DFT results

## O vacancy near the interface of SiO2-on-Si(001) (structure model 2), within a-SiO2, 5.2 Å beyond interface 1, first shell of 2 Si
r²SCAN results
remark: one site in one model; a metastable level in HSE06; the same calculation in HSE06 missed its lab check
Fermi energy relative to the Si VBM at which charge states +2 and +1 are equally stable: 0.18 eV

## interstitial H near the interface of Si4O5N2 on Si(001), 0.9 Å into the Si from interface 1, bonded to 1 N at charge +1, bonded to 1 Si at charge -1
TASK results
remark: one site in one model; one charge is only metastable; a lower state of another sort isn't counted; its depth differs with its charge; the same calculation in HSE06 missed its lab check
Fermi energy relative to the Si VBM at which charge states +1 and 0 are equally stable: 1.22 eV

## O vacancy near the interface of HfO2/SiO2 on Si(001), 0.1 Å into the amorphous SiO2 from interface 2, the first interface of SiO2 with HfO2, at a site bonded to 2 Hf + 1 Si
HISS results
remark: one site in one model; not converged with the cell's size; the same calculation in HSE06 missed its lab check
Fermi energy relative to the Si VBM at which charge states +2 and 0 are equally stable: 0.50 eV

## H interstitial near the HfO2–Si(001) interface, 0.9 Å into the Si from interface 1, the upper (001) face of Si against HfO2, bonded to 1 O at charge +1, bonded to 1 Si at charge -1
r²SCAN results
remark: one site in one model; one charge is only metastable; its depth differs with its charge; the same calculation in HSE06 missed its lab check
Fermi energy relative to the Si VBM at which charge states +1 and 0 are equally stable: 1.19 eV